First-principles data

With r2SCAN+D3(BJ), we obtain for As substituting for P in hexagonal BiPO4 [P3121] (1 in 6) a ΔE_sub of 4.1 eV.